Calculated properties

vdW-DF-C09 gives nickel substituting for cobalt in Al4CoCu2Ir in Cmm2, No. 35 (substitution level 1/4) (remark: doubtful: it includes the strain energy of another functional's geometry) a substitution energy of 0.30 eV.